Simulation summary

| compound | symmetry | case | theory | remark | result |
|---|---|---|---|---|---|
| monoclinic HfO2 | - | interstitial nitrogen (N_i) | DFT (r2SCAN) | the guest may have taken a host atom's site | Q_Bader(N), q = -3 -1.74 e |
| 2H-MoS2 | P63/mmc | interstitial N | r²SCAN+rVV10 | - | Q_Bader(N), q = 0 -1.39 e; Q_Bader(N), q = -1 -1.37 e |
| trigonal YOF | - | interstitial nitrogen (N_i) | DFT (r2SCAN) | the guest may have taken a host atom's site | Q_Bader(N), q = -3 -1.84 e |
| ceria (CeO2) | Fm-3m | N on O's site | DFT (r2SCAN) | this charge state isn't settled | Q_Bader(N), q = +5 0.43 e; Q_Bader(N), q = +4 0.16 e; Q_Bader(N), q = +2 -0.43 e; Q_Bader(N), q = -1 -1.37 e |
| N_i in an amorphous-SiO2 stack bounded by Mo(110) electrodes, with 1.8 more O atoms per nm² | - | interface 1, outermost electrode plane, sheet density 8.9×10¹³ cm⁻² | hybrid DFT (HSE06) | one site in one model | nitrogen Bader charge -1.44 e |